DFT results

Compound & System & Method & Remark & Result \\
\hline
thermal ALD cycle Co$_{2}$(CO)$_{8}$ → purge → SiH$_{3}$CH$_{3}$ → purge for CoSi$_{2}$ on the Si-terminated (111) surface of CoSi$_{2}$ & doses: 10 Pa for 2 s then 100 Pa for 10 s, with 5 s purges & a mean-field microkinetic model on RPBE//rev-vdW-DF2 (worse than guessing on published processes) & this model missed its lab check; growth from the precursor alone may be false; the model has no sink for the precursor's carbon, so any that stays limits growth; saturation is unsure, as dense layers rebuild the surface; no growth of CoSi2, with solid C favoured; that may be false, as this functional puts deposition too far uphill & net Co GPC at 200 °C 0.00 atoms/nm²; net Si GPC at 200 °C 0.00 atoms/nm² \\
thermal ALD of CoSi on Co/Si-terminated CoSi(100) from CoH(PF3)4, then SiH3CH3 & doses: 10 Pa for 2 s then 100 Pa for 10 s, with 5 s purges & a mean-field microkinetic model on optB88-vdW//rev-vdW-DF2 (worse than guessing on published processes) & this model missed its lab check; growth from the precursor alone may be false; saturation is unsure, as dense layers rebuild the surface; no growth of CoSi, with solid C favoured; that may be false, as this functional puts deposition too far uphill & net Co GPC at 400 °C 0.00 atoms/nm²; net Si GPC at 400 °C 0.00 atoms/nm² \\